Simulation summary

Crystal  Space group  Method  Remark  Alloy formation enthalpy from the P4/nmm parent compounds Fe₂As and Fe₂Sb [meV/atom]
ordered Fe₂Sb₀.₇₅As₀.₂₅  #107  r²SCAN+rVV10  doubtful: it includes the strain energy of another functional's geometry  19.45